We ran HSE06-D3(BJ)//r2SCAN+rVV10 on the reaction Sn* + 4 F* + 2 SiH4(g) → Sn vacancy + SnH2F2(g) + 2 SiH3F(g) at a top Sn atom (originally bonded to 5 O and 1 F) on fluorine-terminated rutile SnO2(110) at 9.3 F nm⁻² (periodic surface cell, 1.29 nm² in area) (remark: r2SCAN+rVV10 missed its lab check on which materials etch; sensitive to the slab's thickness) and found that its energy of the overall reaction per atom removed is 3.91 eV.
When the aqueous conversion of [Hf(C3H4O3)(OH)2(H2O)3] (pentagonal bipyramidal, singlet, ligand bound by 1 alcohol O and 1 carboxyl O) to [Hf(C3H5O3)(OH)3(H2O)] (octahedral, singlet, ligand bound by 1 alcohol OH and 1 carboxyl O, protonated at coordinated alcohol O) (balanced by liquid water; ligand, in any protonation state: L-lactate) is calculated with r2SCAN-D4/SMD//B3LYP-D4 with no outer waters (remark: not checked against measurements), the standard free energy change ΔG° at 25 °C is -13.9 kJ mol⁻¹.
When low-density a-InGaZnO4 (5.53 g/cm³) with interstitial H (168-atom supercell, sample 7) is calculated with HISS (remark: a learned potential made the glass; not checked against measurements), the (+1/-1) transition level below the conduction band minimum (most stable site for each charge state, hydride only for charge -1) is -0.23 eV and the E_CBM − ε(+1/-1), each charge state in its own ground-state site is -0.05 eV.
We ran TASK on r2SCAN geometries on F-43m GaAs containing 3.4×10²⁰ cm⁻³ of Si_Ga defects (1.56% of Ga sites) (regularly spaced neutral dopants, constrained to the pristine r2SCAN cell, no SO coupling) (remark: the same calculation in HSE06 missed its lab check) and found that its calculated bandgap shift upon doping, measured between the host-like band edges is -0.042 eV.